Compound & Space group & System & Theory & Remark & Energy of substitution [eV] \\
\hline
Ti2NbVO8 & Immm & Zr substituting for Ti, 1 in 8 & r2SCAN & - & -0.84 \\
Tl$_{2}$O$_{2}$ClBr & #25 & Te substitutional on Br, 1 of 4 replaced & SevenNet-0 (machine-learned potential) & doubtful: it includes the strain energy of another functional's geometry & 1.28 \\
Ti2NbSn & P42/mmc & Ge substituting for Sn, 1 in 8 & r2SCAN & - & -0.44 \\
CsCl-type CoSi & Pm-3m & Mn substituting for Co, 1 in 16 & PBEsol & - & -0.22 \\